| Crystal | Theory | Remark | Result |
|---|---|---|---|
| Au monomer on bare InP(110) | r2SCAN+rVV10 | this method missed its lab check on barriers | hopping diffusion barrier in the easiest direction 0.194 eV; hopping diffusion barrier in the second easiest direction 0.954 eV |
| isolated H atom adsorbed on the basal plane of single-layer 1T-SnS2 | GGA-PBEsol | the same calculation in r2SCAN+rVV10 missed its lab check on barriers | hopping diffusion barrier in the easiest direction 0.286 eV |
| individual cobalt atom adsorbed on the (111) surface of aluminum under an equibiaxial compressive strain of 1.5% | GGA-PBEsol | not checked against measurements; the adatom is metastable, as it's lower once it enters or rearranges the surface; functionals disagree on its spin | hopping diffusion barrier in the easiest direction 0.056 eV |
| indium adatom on platinum (111) | r2SCAN+rVV10 | this method missed its lab check on barriers; the program warned about an electronic state | hopping diffusion barrier in the easiest direction 0.107 eV |
| bismuth adatom on palladium (111) | GGA-PBEsol | the same calculation in r2SCAN+rVV10 missed its lab check on barriers | hopping diffusion barrier in the easiest direction 0.119 eV |
| single Pd adatom on the bare Ti termination of TiN(111) | r2SCAN+rVV10 | this method missed its lab check on barriers; the program warned about an electronic state; the slab's magnetism may be an artefact | hopping diffusion barrier in the easiest direction 0.135 eV |
| aluminum adatom on niobium (110) | RPBE | the same calculation in r2SCAN+rVV10 missed its lab check on barriers | hopping diffusion barrier in the easiest direction 0.274 eV |
| a single Co adatom on Cu(100) with Pb in a quarter of its top layer | GGA-PBEsol | not checked against measurements; the adatom is metastable, as it's lower once it enters or rearranges the surface; the added element's arrangement is assumed | hopping diffusion barrier in the easiest direction 0.588 eV; barrier for exchange with a surface atom 0.266 eV |
| single Cr atom adsorbed on graphene | GGA-PBEsol | the same calculation in r2SCAN+rVV10 missed its lab check on barriers | hopping diffusion barrier in the easiest direction 0.071 eV |
| phosphorus adatom on titanium (0001) | GGA-PBEsol | the same calculation in r2SCAN+rVV10 missed its lab check on barriers; the program warned about an electronic state | hopping diffusion barrier in the easiest direction 0.273 eV |
| N monomer on bare TaC(100) | r2SCAN+rVV10 | this method missed its lab check on barriers | hopping diffusion barrier in the easiest direction 1.391 eV |
| nickel adatom on rhenium (0001) | RPBE | the same calculation in r2SCAN+rVV10 missed its lab check on barriers | hopping diffusion barrier in the easiest direction 0.391 eV |
| a single W adatom on Fe(100) | RPBE | the same calculation in r2SCAN+rVV10 missed its lab check on barriers | hopping diffusion barrier in the easiest direction 0.408 eV; barrier for exchange with a surface atom 0.416 eV |
| single Co adatom on the Ta(110) surface alloy with 25 at.% Ge in the outermost layer | GGA-PBEsol | not checked against measurements; the adatom is metastable, as it's lower once it enters or rearranges the surface; it may sink or react before it hops; probably depends on the cell's size; the clean slab's structure differs between functionals; the added element's arrangement is assumed | hopping diffusion barrier in the easiest direction 1.000 eV |
| one Ni atom adsorbed on the Ru(0001) slab with an applied equibiaxial tensile strain of 1.5% | GGA-PBEsol | not checked against measurements | hopping diffusion barrier in the easiest direction 0.331 eV |
| indium adatom on tungsten (211) | GGA-PBEsol | the same calculation in r2SCAN+rVV10 missed its lab check on barriers | hopping diffusion barrier in the easiest direction 0.265 eV; hopping diffusion barrier in the second easiest direction 1.237 eV |
| gallium adatom on zinc (0001) | GGA-PBEsol | the same calculation in r2SCAN+rVV10 missed its lab check on barriers | hopping diffusion barrier in the easiest direction 0.016 eV |
| platinum adatom on gold (111) | GGA-PBEsol | the same calculation in r2SCAN+rVV10 missed its lab check on barriers | hopping diffusion barrier in the easiest direction 0.173 eV |
| a single Mg adatom on monolayer 1T-PtSe2 | GGA-PBEsol | the same calculation in r2SCAN+rVV10 missed its lab check on barriers | hopping diffusion barrier in the easiest direction 0.263 eV |
| single Ir adatom on bare C54-TiSi2(001) | r2SCAN+rVV10 | this method missed its lab check on barriers; the search for paths was incomplete; a lower route may have been missed; a lower site may have been missed; the adatom is metastable, as it's lower once it enters or rearranges the surface; it may sink or react before it hops; a saddle lies slightly off the traced path; the thin slab distorts; the surface is metastable, as it has a lower form | hopping diffusion barrier in the easiest direction 0.584 eV |
| one Pt atom adsorbed on the Rh(111) slab with an applied equibiaxial tensile strain of 1.5% | RPBE | not checked against measurements | hopping diffusion barrier in the easiest direction 0.165 eV |
| a single Pt adatom on monolayer WS2 | r2SCAN+rVV10 | this method missed its lab check on barriers | hopping diffusion barrier in the easiest direction 0.564 eV |
| isolated Bi adatom on clean β-Mo2N(001) | r2SCAN+rVV10 | this method missed its lab check on barriers; the slab's magnetism may be an artefact | hopping diffusion barrier in the easiest direction 1.549 eV |
| single In adatom on Si(100)-(2×1), with one OH and one H on each dimer, and every OH on the same side of the row | r2SCAN+rVV10 | this method missed its lab check on barriers; the search for paths was incomplete; may depend on the cell and k-mesh | hopping diffusion barrier in the easiest direction 0.590 eV; hopping diffusion barrier in the second easiest direction 0.631 eV |
| a single Pt adatom on monolayer MoTe2 | GGA-PBEsol | the same calculation in r2SCAN+rVV10 missed its lab check on barriers | hopping diffusion barrier in the easiest direction 0.709 eV |
| single nitrogen atom supported on bare α-Al2O3(0001) | rev-vdW-DF2 | the same calculation in r2SCAN+rVV10 missed its lab check on barriers; assumes that the spin changes freely along the path | hopping diffusion barrier in the easiest direction 1.177 eV |
| isolated Al atom adsorbed on the basal plane of single-layer 1T-PtS2 | rev-vdW-DF2 | the same calculation in r2SCAN+rVV10 missed its lab check on barriers; the adatom is metastable, as it's lower once it enters or rearranges the surface; it may sink or react before it hops; the program warned about an electronic state | hopping diffusion barrier in the easiest direction 0.320 eV |
| a single Ta adatom on Ir(111) under 3% of biaxial tension | RPBE | not checked against measurements | hopping diffusion barrier in the easiest direction 0.562 eV |
| hafnium adatom on molybdenum (211) | GGA-PBEsol | the same calculation in r2SCAN+rVV10 missed its lab check on barriers | hopping diffusion barrier in the easiest direction 0.438 eV; hopping diffusion barrier in the second easiest direction 2.577 eV; barrier for exchange with a surface atom 1.507 eV |
| a single Zn adatom on Ni(100) | RPBE | the same calculation in r2SCAN+rVV10 missed its lab check on barriers | hopping diffusion barrier in the easiest direction 0.381 eV |
| Pb monomer on bare AlN(10-10) | HSE06//r2SCAN+rVV10 | the same calculation in r2SCAN+rVV10 missed its lab check on barriers; assumes that the spin changes freely along the path | hopping diffusion barrier in the easiest direction 0.230 eV; hopping diffusion barrier in the second easiest direction 1.144 eV |
| a single Sn adatom on Zr(0001) | GGA-PBEsol | the same calculation in r2SCAN+rVV10 missed its lab check on barriers | hopping diffusion barrier in the easiest direction 0.052 eV |